DFT results

Calculations on MgFe2(PO4)2 (P1) with r2SCAN+U yield a Vzz at the Mg nucleus of 2.91 ×10²¹ V/m², a η of the EFG at Mg of 0.41, a Mg NQCC (absolute value) of 14.0 MHz and a maximum magnesium nuclear quadrupole resonance (NQR) frequency of 4.07 MHz.

With DFT-r2SCAN, we obtain for Ti6InGa2 (P42/mnm) a Vzz at the In nucleus of -20.3 ×10²¹ V/m², a η of the EFG at In of 0.40, an In NQCC (absolute value) of 379 MHz, a maximum indium nuclear quadrupole resonance (NQR) frequency of 62.3 MHz, a Vzz at the Ga nucleus of -2.72 ×10²¹ V/m² and a η of the EFG at Ga of 0.57.

Calculations on CrSn2F6 (C2/c) with r2SCAN+U+rVV10 yield a Vzz at the Cr nucleus of 8.07 ×10²¹ V/m², a η of the EFG at Cr of 0.21, a Cr NQCC (absolute value) of 29.3 MHz, a maximum chromium nuclear quadrupole resonance (NQR) frequency of 14.7 MHz, a Vzz at the Sn nucleus of -21.2 ×10²¹ V/m² and a η of the EFG at Sn of 0.31.

Calculations on BaCa2LaRu (P4/mmm) with DFT-r2SCAN yield a Vzz at the Ba nucleus of -2.31 ×10²¹ V/m², a η of the EFG at Ba of 0.00, a Ba NQCC (absolute value) of 13.2 MHz, a maximum barium nuclear quadrupole resonance (NQR) frequency of 6.60 MHz, a Vzz at the Ca nucleus of -4.94 ×10²¹ V/m² and a η of the EFG at Ca of 0.11.

Calculations on Y8SnBi5 (I-4) with r2SCAN+rVV10 yield a Vzz at the Sn nucleus of 5.38 ×10²¹ V/m² and a η of the EFG at Sn of 0.00.

Calculations on Sr2GeTe2S2 (P2_1/m) with r2SCAN+rVV10 yield a Vzz at the Ge nucleus of -1.45 ×10²¹ V/m², a η of the EFG at Ge of 0.15, a Ge NQCC (absolute value) of 6.87 MHz, a maximum germanium nuclear quadrupole resonance (NQR) frequency of 1.14 MHz, a Vzz at the S nucleus of 12.6 ×10²¹ V/m² and a η of the EFG at S of 0.10.

Calculations on Mg2ScPaN4 (P2/m) with DFT-r2SCAN yield a Vzz at the Sc nucleus of -2.12 ×10²¹ V/m², a η of the EFG at Sc of 0.83, a Sc NQCC (absolute value) of 11.3 MHz, a maximum scandium nuclear quadrupole resonance (NQR) frequency of 2.24 MHz, a Vzz at the Pa nucleus of 27.5 ×10²¹ V/m² and a η of the EFG at Pa of 0.35.

With r2SCAN+rVV10, we obtain for ordered Cu3Ta0.5Nb0.5Te4 (P-4m2) a Vzz at the Ta nucleus of 0.063 ×10²¹ V/m², a η of the EFG at Ta of 0.00, a Ta NQCC (absolute value) of 4.86 MHz, a maximum tantalum nuclear quadrupole resonance (NQR) frequency of 1.04 MHz, a Vzz at the Nb nucleus of -0.031 ×10²¹ V/m² and a η of the EFG at Nb of 0.00.

With r2SCAN+U, we obtain for EuMn(CO3)2 (R-3) a Vzz at the Eu nucleus of -6.68 ×10²¹ V/m², a η of the EFG at Eu of 0.00, a Eu NQCC (absolute value) of 146 MHz, a maximum europium nuclear quadrupole resonance (NQR) frequency of 43.8 MHz, a Vzz at the Mn nucleus of -0.54 ×10²¹ V/m² and a η of the EFG at Mn of 0.00.

Calculations on ZnSnBiSb (R3m) with r2SCAN+rVV10 yield a Vzz at the Zn nucleus of 4.21 ×10²¹ V/m², a η of the EFG at Zn of 0.00, a Zn NQCC (absolute value) of 12.4 MHz, a maximum zinc nuclear quadrupole resonance (NQR) frequency of 3.73 MHz, a Vzz at the Sn nucleus of -9.41 ×10²¹ V/m² and a η of the EFG at Sn of 0.00.

Calculations on KLaSe2 (R-3m) with r2SCAN+rVV10 yield a Vzz at the K nucleus of -0.87 ×10²¹ V/m², a η of the EFG at K of 0.00, a K NQCC (absolute value) of 1.27 MHz, a maximum potassium nuclear quadrupole resonance (NQR) frequency of 0.633 MHz, a Vzz at the La nucleus of 3.98 ×10²¹ V/m² and a η of the EFG at La of 0.00.

With DFT-r2SCAN, we obtain for K2UO2Se2 (C2/m) a Vzz at the K nucleus of 0.22 ×10²¹ V/m², a η of the EFG at K of 0.09, a K NQCC (absolute value) of 0.317 MHz, a maximum potassium nuclear quadrupole resonance (NQR) frequency of 0.159 MHz, a Vzz at the U nucleus of 42.1 ×10²¹ V/m² and a η of the EFG at U of 0.56.

Calculations on AuCl (P42/ncm) with r2SCAN+rVV10 yield a Vzz at the Cl nucleus of -19.0 ×10²¹ V/m², a η of the EFG at Cl of 0.40, a Cl NQCC (absolute value) of 37.5 MHz and a maximum chlorine nuclear quadrupole resonance (NQR) frequency of 19.2 MHz.

With r2SCAN+rVV10, we obtain for KPdPaSe3 (Cmcm) a Vzz at the K nucleus of -0.52 ×10²¹ V/m², a η of the EFG at K of 0.29, a K NQCC (absolute value) of 0.762 MHz and a maximum potassium nuclear quadrupole resonance (NQR) frequency of 0.386 MHz.

Calculations on MgHfO3 (Pnma) with DFT-r2SCAN yield a Vzz at the Mg nucleus of -1.63 ×10²¹ V/m², a η of the EFG at Mg of 0.22, a Mg NQCC (absolute value) of 7.84 MHz, a maximum magnesium nuclear quadrupole resonance (NQR) frequency of 2.33 MHz, a Vzz at the Hf nucleus of 17.6 ×10²¹ V/m² and a η of the EFG at Hf of 0.21.

With DFT-r2SCAN, we obtain for V2MoIn (P4/mmm) a Vzz at the V nucleus of -0.57 ×10²¹ V/m², a η of the EFG at V of 0.00, a V NQCC (absolute value) of 0.716 MHz, a maximum vanadium nuclear quadrupole resonance (NQR) frequency of 0.153 MHz, a Vzz at the Mo nucleus of 10.8 ×10²¹ V/m² and a η of the EFG at Mo of 0.00.